First-principles data

Compound	Case	Functional	Remark	Result
amorphous HfO2 with 6.7 OH per 100 Å² of surface	reaction O-H* + HfCp2Me2 → O-Hf(C5H5)2Me* + CH4 (HfCp2Me2 = bis(cyclopentadienyl)dimethylhafnium) at a full inhibitor layer of (dimethylamino)trimethylsilane (bound by SiMe3(NMe2) + H* → SiC3H9* + C2H7N; 2.5 per nm²), less one molecule per cell,, 1.19 nm² supercell	r2SCAN+rVV10	one patch of a glass that a learned potential made	r‡(H–C) for the reacting atoms 1.28 Å; r‡(Hf–O) for the reacting atoms 3.67 Å; r‡(O–H) for the reacting atoms 1.38 Å; r‡(Hf–C) for the reacting atoms 2.38 Å
amorphous SiO2 with 4.1 OH per 100 Å² of surface	reaction O-H* + Ru(EtCp)2 → O-Ru(EtCp)* + EtCpH (Ru(EtCp)2 = bis(ethylcyclopentadienyl)ruthenium) at a full inhibitor layer of (3-aminopropyl)triethoxysilane (bound by APTES + H* → SiC7H18NO2* + C2H6O; 1.4 per nm²), less one molecule per cell,, 1.45 nm² supercell	r2SCAN+rVV10	one patch of a glass that a learned potential made; the slab has a lower form	r‡(H–C) for the reacting atoms 1.45 Å; r‡(Ru–O) for the reacting atoms 2.27 Å; r‡(O–H) for the reacting atoms 1.17 Å; shortest of the 5 reacting Ru–C distances at the transition state 2.17 Å; longest reacting Ru–C distance at the TS (of 5) 2.95 Å